First-principles data

1. ScTeI, Bi_Te in a sheet, 1 in 12: MS0 work function Φ 5.33 eV
2. NaHS (R3m), (11-20) surface, 19.9 Å film: LDA conduction band minimum below the vacuum level 2.73 eV
3. monoclinic KCdFBr2 (P2_1/m, monoclinic): SevenNet-0+D3(BJ) (machine-learned potential) formation energy -1.80 eV per atom
4. Ni2AuGa, (100)-oriented slab, about 9 Å thick (on the ordered crystal's own axes), with Pt for the outermost Ni: PBEsol mean nearest-neighbour distance 2.483 Å, z_max − z_min of the atomic positions 8.511 Å, minimum distance d_min from a substitution site to any atom in the rest of the slab 2.457 Å
5. tetragonal Pd8Ge (I4/mmm, tetragonal): r2SCAN cell length a 8.231 Å, cell parameter along the c axis 3.936 Å
6. InGeTe3 (P-31m), sheet, 1 layer: HSE06+D3(BJ) (remark: doubtful) hole effective mass (harmonic mean over directions) 0.271 mₑ
7. monoclinic P2Se (P2_1/m, monoclinic), Si_P (next to 3 P), 1 in 16: r2SCAN+D3(BJ) cell length a 5.280 Å, cell parameter along the b axis 3.384 Å, cell parameter along the c axis 7.382 Å, ⟨d_NN⟩ (dopant site, 3-fold coordination) 2.315 Å, lattice volume change on a per-atom basis -0.475 %
8. tetragonal AgCuAl2Te4 (I-42m, tetragonal): PBEsol+D3(BJ) hole effective mass (harmonic mean over directions) 0.206 mₑ
9. Pd4NiCu3 (P4/mmm), neutral Cu-on-Pd antisite, 32-atom cell: r2SCAN+rVV10 density of states within about 0.4 eV of the Fermi energy 0.545 states/eV per atom, spin polarization ratio near the Fermi energy -34.51 %, net spin magnetic moment per cell 5.96 μ_B, largest atomic spin magnetic moment 1.168 μ_B
10. FeSi-type PtAl, Mn_Pt, 3.12% Mn: HSE06 (remark: doubtful) net spin magnetic moment per cell 4.425 μ_B
11. PtPd2Te4Se2 (Cm), S substituting for Se (next to 3 Pd), 1 in 6: LDA (remark: doubtful: the average over energy may be far from the value at the Fermi level itself, and can even change the other way) density of states within about 0.4 eV of the Fermi energy 0.411 states/eV per atom
12. monoclinic CdZn2S3 (010) (Cc, monoclinic), 5.9 Å film: r2SCAN conduction band minimum below the vacuum level 3.51 eV
13. monoclinic Lu2TiO5 (C2/c, monoclinic), V_Ti⁰, 32-atom cell: r2SCAN net spin magnetic moment per cell 4 μ_B, largest atomic spin magnetic moment 0.670 μ_B
14. tetragonal BaGa4Al3 (P4/mmm, tetragonal): PET-OMAD-S (machine-learned potential) B_0 56 GPa
15. monoclinic LiTlZnSe2 (010) (C2/m, monoclinic), 4.1 Å film: HSE12+SOC conduction band minimum below the vacuum level 2.52 eV
16. K3H2Cl (P-3m1): HISS modulus of rigidity (Hill average) 10.16 GPa, VRH-averaged elastic modulus E 24.91 GPa, elastic stiffness constant C11 27.23 GPa, elastic stiffness constant C12 8.80 GPa, elastic stiffness constant C13 9.17 GPa, elastic stiffness constant C33 27.53 GPa
17. Ba3Ga4Si2 (C2/m): r2SCAN cell length a 12.69 Å, cell parameter along the b axis 4.307 Å, cell parameter along the c axis 9.044 Å
18. trigonal Ni3Ga2Al (11-20) (P-3m1, trigonal), 8.1 Å film: r2SCAN+rVV10 specific surface energy 1.66 J/m^2
19. HgZn5S6 (P3m1), neutral Hg-on-Zn antisite (site 4 of 5), 48-atom cell: r2SCAN theoretical largest eigenvalue gap in the neighborhood of the Fermi level 1.463 eV, theoretical E_gap (HOMO-LUMO) 1.463 eV
20. MnGa2O4 (C2/m), (010) surface, 6.0 Å film: r2SCAN+rVV10 (remark: not the ground state) largest atomic spin magnetic moment 4.325 μ_B
21. Sn5Ge10Si (P3m1), neutral Ge vacancy (site 8 of 10), 48-atom cell: HSE06 (remark: doubtful: the moment doesn't fit the electron count, so bands are partly filled on this k-mesh) theoretical E_gap (HOMO-LUMO) 0.000 eV, net spin magnetic moment per cell 1 μ_B, largest atomic spin magnetic moment 0.195 μ_B
22. HfCo3Al2 (P-3m1), neutral Hf vacancy, 36-atom cell: PBEsol density of states within about 0.4 eV of the Fermi energy 0.632 states/eV per atom, net spin magnetic moment per cell 0.000 μ_B, largest atomic spin magnetic moment 0.000 μ_B
23. BaRhCu2, (11-20)-oriented slab, about 8 Å thick (on the ordered crystal's own axes), with Ni for the outermost Cu: PBEsol magnetization M 0.04 μB per atom
24. orthorhombic HfGeSiN4 (I2_12_12_1, orthorhombic), Ge_Si⁰, 28-atom cell, from the pure elements: PBEsol formation enthalpy 2.56 eV